DFT results

Task: estimate the PET-MAD-S 1.6 (machine-learned potential) result for ZrWTe4 in Pc.
Answer: formation enthalpy -0.27 eV atom⁻¹

Q: What does SevenNet-l3i5 (machine-learned potential) give for Hf2TaC3 in P-3m1?
A: The formation enthalpy is -0.92 eV atom⁻¹.

Task: estimate the DFT-PBE result for Cu3Au-type Pt3In.
Answer: formation enthalpy -0.34 eV atom⁻¹

Task: estimate the LAK result for HfSn3O8 in P2/m, monoclinic (remark: doubtful: it includes the strain energy of another functional's geometry).
Answer: formation enthalpy -2.52 eV atom⁻¹